Compound, Space group, System, Method, Calculated band-gap energy [eV]
cadmium zinc oxide CdZnO2, R3m, "(11-20) surface, t_film = 6.9 Å", GGA-PBE, 0.91